Calculated properties

According to HISS + transition-state theory with a kT/h prefactor, a Si dangling bond (backed by two Si and one Ge, a centre of the Pb family) near the interface of SiO2 on Si0.5Ge0.5(001) strained to Si (0.9 Å into the Si0.5Ge0.5 from interface 1, total charge 0, reaction: Si-H → H in one of that atom's back bonds) (remark: one path at one site in one model; the same calculation in HSE06 missed its lab check) has a log10 of the zero-point-energy-corrected forward reaction frequency in Hz (s⁻¹) at 125 °C of -11.7 and a log10 of the zero-point-energy-corrected forward reaction frequency in Hz (s⁻¹) at 400 °C of -1.4.

According to r²SCAN+rVV10 + transition-state theory with a kT/h prefactor, a near-interface Si dangling bond with three C back-bonds at Al₂O₃/4H-SiC(0001) (0.9 Å into the 4H-SiC from interface 1, the Si face, (0001), of 4H-SiC against Al2O3, total charge 0, reaction: Si-H + H′2 → Si-H′ + HH′) (remark: one path at one site in one model; the same calculation in HSE06 missed its lab check) has a log10 of the zero-point-energy-corrected forward reaction frequency in Hz (s⁻¹) at 125 °C of -8.9, a log10 of the zero-point-energy-corrected forward reaction frequency in Hz (s⁻¹) at 400 °C of 0.2, a zero-point-corrected log10 of the reverse reaction rate in s⁻¹ at 125 °C of -8.7 and a zero-point-corrected log10 of the reverse reaction rate in s⁻¹ at 400 °C of 0.4.

At the HISS + transition-state theory with a kT/h prefactor level, a regular O atom near the interface of SiO2 on Si(110) (1.0 Å into the amorphous SiO2 from interface 2, total charge +1, reaction: H in a bond of the channel → H on the interface's O) (remark: one path at one site in one model; may include a change elsewhere in the stack; not checked against measurements) shows a log10 of the zero-point-energy-corrected forward reaction frequency in Hz (s⁻¹) at 125 °C of -8.4, a log10 of the zero-point-energy-corrected forward reaction frequency in Hz (s⁻¹) at 400 °C of 0.5, a zero-point-corrected log10 of the reverse reaction rate in s⁻¹ at 125 °C of -9.0 and a zero-point-corrected log10 of the reverse reaction rate in s⁻¹ at 400 °C of 0.2.

According to HSE06 + transition-state theory with a kT/h prefactor, a Si DB backed by three Si atoms near the Si(001)/HfO₂ interface (0.6 Å into the Si from interface 1, the upper (001) face of Si against HfO2, total charge 0, reaction: Si-H + H2O → Si-OH + H2) (remark: one path at one site in one model; an end point may not be fully relaxed; not checked against measurements) has a log10 of the zero-point-energy-corrected forward reaction frequency in Hz (s⁻¹) at 125 °C of -9.5, a log10 of the zero-point-energy-corrected forward reaction frequency in Hz (s⁻¹) at 400 °C of -0.1, a zero-point-corrected log10 of the reverse reaction rate in s⁻¹ at 125 °C of -8.1 and a zero-point-corrected log10 of the reverse reaction rate in s⁻¹ at 400 °C of 0.7.

According to HSE06+D3(BJ) + transition-state theory with a kT/h prefactor, an S vacancy near the interface of a-HfO₂ on ML MoS₂ (1.5 Å into the monolayer MoS2 from interface 2, total charge +1, reaction: H in the S vacancy → the vacancy + H on a nearby anion) (remark: one path at one site in one model; not checked against measurements) has a log10 of the zero-point-energy-corrected forward reaction frequency in Hz (s⁻¹) at 125 °C of -8.9 and a log10 of the zero-point-energy-corrected forward reaction frequency in Hz (s⁻¹) at 400 °C of 0.3.

At the HSE06+D3(BJ) + transition-state theory with a kT/h prefactor level, an O vacancy near the interface of amorphous SiO2 on monolayer MoS2 (4.5 Å into the amorphous SiO2 from interface 1, total charge 0, reaction: Si-Si + H2 → Si-H + H-Si) (remark: one path at one site in one model; may include a change elsewhere in the stack; not checked against measurements) shows a log10 of the zero-point-energy-corrected forward reaction frequency in Hz (s⁻¹) at 125 °C of -22.1, a log10 of the zero-point-energy-corrected forward reaction frequency in Hz (s⁻¹) at 400 °C of -7.5, a zero-point-corrected log10 of the reverse reaction rate in s⁻¹ at 125 °C of -21.4 and a zero-point-corrected log10 of the reverse reaction rate in s⁻¹ at 400 °C of -7.2.

According to HISS + transition-state theory with a kT/h prefactor, near-interfacial V_O in an amorphous ZrO₂/Al₂O₃ bilayer, both layers amorphous (1.9 Å into the amorphous Al2O3 from interface 1, total charge +2, reaction: H in the O vacancy + H on a nearby anion → the vacancy + H2) (remark: one path at one site in one model; an end point may not be fully relaxed; the reactants have a lower arrangement; not checked against measurements) has a log10 of the zero-point-energy-corrected forward reaction frequency in Hz (s⁻¹) at 125 °C of 10.0 and a log10 of the zero-point-energy-corrected forward reaction frequency in Hz (s⁻¹) at 400 °C of 11.4.

At the r²SCAN+rVV10 + transition-state theory with a kT/h prefactor level, the •Ga≡N3 defect near the interface of SiO₂ on polar-face Al₀.₂₅Ga₀.₇₅N (0.6 Å into the Al0.25Ga0.75N from interface 1, the metal face, (0001), of Al0.25Ga0.75N against SiO2, total charge 0, reaction: among the atoms of Ga-H + H2O, a step that breaks Ga-H and O-H and forms Ga-O and H-H) (remark: one path at one site in one model; a more direct path may be much lower; not checked against measurements) shows a log10 of the zero-point-energy-corrected forward reaction frequency in Hz (s⁻¹) at 125 °C of 0.7 and a log10 of the zero-point-energy-corrected forward reaction frequency in Hz (s⁻¹) at 400 °C of 5.9.

At the r²SCAN+rVV10 + transition-state theory with a kT/h prefactor level, an ordinary Si–O bond near the interface between the SiO₂ film and the polar surfaces of 4H-SiC (model no. 3) (0.2 Å into the amorphous SiO2 from interface 1, the Si face, (0001), of 4H-SiC against SiO2, total charge 0, reaction: Si-O + H2 → Si-H + H-O) (remark: one path at one site in one model; not checked against measurements) shows a log10 of the zero-point-energy-corrected forward reaction frequency in Hz (s⁻¹) at 125 °C of -13.7, a log10 of the zero-point-energy-corrected forward reaction frequency in Hz (s⁻¹) at 400 °C of -2.6, a zero-point-corrected log10 of the reverse reaction rate in s⁻¹ at 125 °C of -8.4 and a zero-point-corrected log10 of the reverse reaction rate in s⁻¹ at 400 °C of 0.5.

At the HISS + transition-state theory with a kT/h prefactor level, a Ge dangling bond backed by two O and one Ge near the GeO₂/Ge(001) interface (model 2) (1.1 Å into the amorphous GeO2 from interface 1, total charge 0, reaction: Ge-H → H in one of that atom's back bonds) (remark: one path at one site in one model; the bonds that change differ from those named; not checked against measurements) shows a log10 of the zero-point-energy-corrected forward reaction frequency in Hz (s⁻¹) at 125 °C of -13.5, a log10 of the zero-point-energy-corrected forward reaction frequency in Hz (s⁻¹) at 400 °C of -2.5, a zero-point-corrected log10 of the reverse reaction rate in s⁻¹ at 125 °C of -2.6 and a zero-point-corrected log10 of the reverse reaction rate in s⁻¹ at 400 °C of 4.0.

According to RPBE + transition-state theory with a kT/h prefactor, a Si dangling bond (backed by two Si and one Ge) near the interface of SiO2 on Si0.75Ge0.25(110) strained to Si (0.8 Å into the Si0.75Ge0.25 from interface 2, total charge 0, reaction: Si• + HF → Si-F + H) (remark: one path at one site in one model; the released atom ends up bonded, not free; not checked against measurements) has a log10 of the zero-point-energy-corrected forward reaction frequency in Hz (s⁻¹) at 125 °C of -0.4, a log10 of the zero-point-energy-corrected forward reaction frequency in Hz (s⁻¹) at 400 °C of 5.3, a zero-point-corrected log10 of the reverse reaction rate in s⁻¹ at 125 °C of -0.2 and a zero-point-corrected log10 of the reverse reaction rate in s⁻¹ at 400 °C of 5.4.

At the RPBE + transition-state theory with a kT/h prefactor level, O vacancy near the amorphous HfO₂/amorphous SiO₂ interface (model 2) (1.8 Å into the amorphous HfO2 from interface 1, total charge 0, reaction: among the atoms of the O vacancy + H2, a step that breaks Hf-O, Hf-O, Hf-H, Hf-H, Hf-O and Hf-O and forms Hf-H, Hf-H, Hf-O and Hf-H) (remark: one path at one site in one model; a more direct path may be much lower; not checked against measurements) shows a log10 of the zero-point-energy-corrected forward reaction frequency in Hz (s⁻¹) at 125 °C of 8.1, a log10 of the zero-point-energy-corrected forward reaction frequency in Hz (s⁻¹) at 400 °C of 10.3, a zero-point-corrected log10 of the reverse reaction rate in s⁻¹ at 125 °C of 0.4 and a zero-point-corrected log10 of the reverse reaction rate in s⁻¹ at 400 °C of 5.8.

At the r²SCAN + transition-state theory with a kT/h prefactor level, an O vacancy near the HfO₂/SiO₂/Si₀.₅Ge₀.₅(001) interface (Si₀.₅Ge₀.₅ strained to Si) (0.3 Å into the Si0.5Ge0.5 from interface 1, the upper (001) face of Si0.5Ge0.5 against SiO2, total charge +1, reaction: Si-H-Si → Si-Si + H on a nearby anion) (remark: one path at one site in one model; not checked against measurements) shows a log10 of the zero-point-energy-corrected forward reaction frequency in Hz (s⁻¹) at 125 °C of -14.5 and a log10 of the zero-point-energy-corrected forward reaction frequency in Hz (s⁻¹) at 400 °C of -3.1.

At the HISS + transition-state theory with a kT/h prefactor level, near-interface O vacancy in SiO₂/GaN(11̄00) (0.7 Å into the amorphous SiO2 from interface 1, total charge +2, reaction: H in the O vacancy + H on a nearby anion → the vacancy + H2) (remark: one path at one site in one model; the H2 is bound to the site; not checked against measurements) shows a log10 of the zero-point-energy-corrected forward reaction frequency in Hz (s⁻¹) at 125 °C of 6.4, a log10 of the zero-point-energy-corrected forward reaction frequency in Hz (s⁻¹) at 400 °C of 9.3, a zero-point-corrected log10 of the reverse reaction rate in s⁻¹ at 125 °C of 3.4 and a zero-point-corrected log10 of the reverse reaction rate in s⁻¹ at 400 °C of 7.5.

At the RPBE + transition-state theory with a kT/h prefactor level, a regular Al-O bond in the near-interface region of Al₂SiO₅ on the (0001) surface of GaN (1.4 Å into the amorphous Al2SiO5 from interface 1, the Ga face, (0001), of GaN against Al2SiO5, total charge 0, reaction: among the atoms of Al-O + HF, a step that breaks O-H, O-Al, O-Al, Al-F, Al-O and Al-F and forms O-H, Al-O, Al-F and Al-O) (remark: one path at one site in one model; a more direct path may be much lower; an end point may not be fully relaxed; more than one step, with one saddle converged; not checked against measurements) shows a log10 of the zero-point-energy-corrected forward reaction frequency in Hz (s⁻¹) at 125 °C of 4.3 and a log10 of the zero-point-energy-corrected forward reaction frequency in Hz (s⁻¹) at 400 °C of 8.1.

At the r²SCAN+rVV10 + transition-state theory with a kT/h prefactor level, a regular Si-N bond adjacent to the Si₄O₅N₂/Si(001) interface (0.9 Å into the Si from interface 1, total charge 0, reaction: Si-N + H2 → Si-H + H-N) (remark: one path at one site in one model; not checked against measurements) shows a log10 of the zero-point-energy-corrected forward reaction frequency in Hz (s⁻¹) at 125 °C of -4.4, a log10 of the zero-point-energy-corrected forward reaction frequency in Hz (s⁻¹) at 400 °C of 2.9, a zero-point-corrected log10 of the reverse reaction rate in s⁻¹ at 125 °C of -12.9 and a zero-point-corrected log10 of the reverse reaction rate in s⁻¹ at 400 °C of -2.1.